Crystal	Space group	Functional	Calculated least direct gap [eV]
Rb6CdBr8F32	P422	DFT-HSE06	4.73